First-principles data

* monoclinic ZrO2, Al_Zr-Al_Zr associate, charge -1, spin 1/2, about C1 symmetry, nucleus: Zr with 7 O at 2.03 to 2.33 Å, 2.22 Å from the atom with the most spin: DD-PBE0 on HSE06 geometries (remark: this charge is never the stable one; the isotropic part is numerically unsure by about 3 MHz; the isotropic part lacks core polarization) isotropic ⁹¹Zr hyperfine coupling a -1.29 MHz
* ordered Hf0.5Zr0.5O2 (space group Pc), Al_Hf-F_O associate, polar orthorhombic phase, Hf and Zr in alternate (001) planes, charge -1, spin 1/2, on the O site with 2 Hf and 1 Zr at a mean 2.11 Å, about C1 symmetry, nucleus: Zr with 7 O at 2.07 to 2.26 Å, 3.52 Å from the atom with the most spin: r²SCAN on HSE06 geometries (remark: hardly checked against measurements for such a metal; much of the isotropic part may be the PAW potential's error; the isotropic part is numerically unsure by about 3 MHz; the orbital term is left out, and may be large; the isotropic part lacks core polarization; in a test radical the isotropic part was over 25% off the all-electron value) isotropic ⁹¹Zr hyperfine coupling a -13.9 MHz